First-principles data

1. gaseous Rh(OH)2, name: dihydroxorhodium: binary-encounter-Bethe (BEB) theory on Hartree-Fock orbitals with an ωB97M-V threshold (remark: not checked against measurements; Hartree-Fock's electronic state may differ from DFT's) total electron ionization cross section at 70 eV 8.18 Å², total electron ionization cross section at 100 eV 8.36 Å², total electron ionization cross section at 200 eV 7.22 Å², total electron ionization cross section at 500 eV 4.55 Å², total electron ionization cross section at 1000 eV 2.84 Å²
2. gaseous TaCl4(NEtMe), name: tetrachloro(ethylmethylamido)tantalum: binary-encounter-Bethe (BEB) theory on Hartree-Fock orbitals with an ωB97M-V threshold (remark: not checked against measurements; Hartree-Fock's electronic state may differ from DFT's) total electron ionization cross section at 70 eV 25.2 Å², total electron ionization cross section at 100 eV 24.5 Å², total electron ionization cross section at 200 eV 19.4 Å², total electron ionization cross section at 500 eV 11.3 Å², total electron ionization cross section at 1000 eV 6.86 Å²
3. gaseous Mg(OH)(OiPr), name: hydroxo(isopropoxo)magnesium: binary-encounter-Bethe (BEB) theory on Hartree-Fock orbitals with an ωB97M-V threshold (remark: not checked against measurements) total electron ionization cross section at 70 eV 14.2 Å², total electron ionization cross section at 100 eV 14.0 Å², total electron ionization cross section at 200 eV 11.3 Å², total electron ionization cross section at 500 eV 6.72 Å², total electron ionization cross section at 1000 eV 4.09 Å²
4. gaseous YCl2(NEtMe), name: dichloro(ethylmethylamido)yttrium: binary-encounter-Bethe (BEB) theory on Hartree-Fock orbitals with an ωB97M-V threshold (remark: not checked against measurements; Hartree-Fock's electronic state may differ from DFT's) total electron ionization cross section at 70 eV 20.4 Å², total electron ionization cross section at 100 eV 19.8 Å², total electron ionization cross section at 200 eV 15.6 Å², total electron ionization cross section at 500 eV 9.09 Å², total electron ionization cross section at 1000 eV 5.49 Å²
5. gaseous MoCl4(NEtMe), name: tetrachloro(ethylmethylamido)molybdenum: binary-encounter-Bethe (BEB) theory on Hartree-Fock orbitals with an ωB97M-V threshold (remark: not checked against measurements; its ionization threshold is unsure; Hartree-Fock's electronic state may differ from DFT's) total electron ionization cross section at 70 eV 25.7 Å², total electron ionization cross section at 100 eV 25.0 Å², total electron ionization cross section at 200 eV 19.8 Å², total electron ionization cross section at 500 eV 11.6 Å², total electron ionization cross section at 1000 eV 6.99 Å²
6. gaseous WH4, name: tungsten tetrahydride: binary-encounter-Bethe (BEB) theory on Hartree-Fock orbitals with an ωB97M-V threshold (remark: not checked against measurements; Hartree-Fock's electronic state may differ from DFT's) total electron ionization cross section at 70 eV 7.34 Å², total electron ionization cross section at 100 eV 6.94 Å², total electron ionization cross section at 200 eV 5.33 Å², total electron ionization cross section at 500 eV 3.06 Å², total electron ionization cross section at 1000 eV 1.84 Å²
7. gaseous cod, name: 1,5-cyclooctadiene: binary-encounter-Bethe (BEB) theory on Hartree-Fock orbitals with an ωB97M-V threshold (remark: not checked against measurements) total electron ionization cross section at 70 eV 19.0 Å², total electron ionization cross section at 100 eV 18.5 Å², total electron ionization cross section at 200 eV 14.6 Å², total electron ionization cross section at 500 eV 8.55 Å², total electron ionization cross section at 1000 eV 5.17 Å²
8. gaseous AlH3(SMe2), name: (dimethyl sulfide)trihydridoaluminium: binary-encounter-Bethe (BEB) theory on Hartree-Fock orbitals with an ωB97M-V threshold (remark: not checked against measurements) total electron ionization cross section at 70 eV 13.7 Å², total electron ionization cross section at 100 eV 12.9 Å², total electron ionization cross section at 200 eV 9.71 Å², total electron ionization cross section at 500 eV 5.48 Å², total electron ionization cross section at 1000 eV 3.27 Å²
9. gaseous GaMe3(NH3), name: amminetrimethylgallium: binary-encounter-Bethe (BEB) theory on Hartree-Fock orbitals with an ωB97M-V threshold (remark: not checked against measurements) total electron ionization cross section at 70 eV 15.8 Å², total electron ionization cross section at 100 eV 15.3 Å², total electron ionization cross section at 200 eV 12.2 Å², total electron ionization cross section at 500 eV 7.31 Å², total electron ionization cross section at 1000 eV 4.51 Å²
10. gaseous Mo(NtBu)2Me2, name: bis(tert-butylimido)dimethylmolybdenum: binary-encounter-Bethe (BEB) theory on Hartree-Fock orbitals with an ωB97M-V threshold (remark: not checked against measurements; Hartree-Fock's electronic state may differ from DFT's) total electron ionization cross section at 70 eV 35.1 Å², total electron ionization cross section at 100 eV 34.3 Å², total electron ionization cross section at 200 eV 27.4 Å², total electron ionization cross section at 500 eV 16.1 Å², total electron ionization cross section at 1000 eV 9.77 Å²
11. gaseous ZnH(hmds), name: (bis(trimethylsilyl)amido)hydridozinc: binary-encounter-Bethe (BEB) theory on Hartree-Fock orbitals with an ωB97M-V threshold (remark: not checked against measurements) total electron ionization cross section at 70 eV 28.2 Å², total electron ionization cross section at 100 eV 27.4 Å², total electron ionization cross section at 200 eV 21.7 Å², total electron ionization cross section at 500 eV 12.9 Å², total electron ionization cross section at 1000 eV 7.89 Å²
12. gaseous GaCl(OiPr), name: chloro(isopropoxo)gallium: binary-encounter-Bethe (BEB) theory on Hartree-Fock orbitals with an ωB97M-V threshold (remark: not checked against measurements) total electron ionization cross section at 70 eV 14.9 Å², total electron ionization cross section at 100 eV 14.7 Å², total electron ionization cross section at 200 eV 11.9 Å², total electron ionization cross section at 500 eV 7.24 Å², total electron ionization cross section at 1000 eV 4.48 Å²